Task: estimate the r²SCAN result for the point defect Au_Pb in tetragonal lead(II) titanate.
Answer: distance from the Au atom to its nearest neighbour, O (charge +1) 1.98 Å and displacement of the Au atom from the lattice site (charge +1) 1.35 Å

Q: What does r²SCAN give for the point defect Au_Ba in rhombohedral barium metatitanate (R3m)?
A: The distance from the Au atom to its nearest neighbour, O (charge -1) is 2.58 Å and the displacement of the Au atom from the lattice site (charge -1) is 0.28 Å.